hexagonal TiVS<sub>2</sub>Te<sub>2</sub> (P-6m2, no. 187) | SCAN | density of states N(E) averaged over approximately E<sub>F</sub> ± 0.2 eV 0.566 states/eV per atom | spin polarisation near the Fermi level 30.14 % | largest single-site spin moment (m<sub>max</sub>) 1.331 μB
Be2Ge2BiSb3 (C2), on the lattice of Be2Si2BiSb3 | PBEsol | density of states N(E) averaged over approximately E<sub>F</sub> ± 0.2 eV 0.045 states/eV per atom
hexagonal HfCuSn (P6<sub>3</sub>mc, no. 186) | mBEEF | density of states N(E) averaged over approximately E<sub>F</sub> ± 0.2 eV 0.355 states/eV per atom
cubic Sr<sub>2</sub>Au (Fm-3m, no. 225), at the lattice parameters of Sr<sub>2</sub>Ir | MS2 | density of states N(E) averaged over approximately E<sub>F</sub> ± 0.2 eV 1.009 states/eV per atom | average Fermi velocity 3.882 10⁵ m/s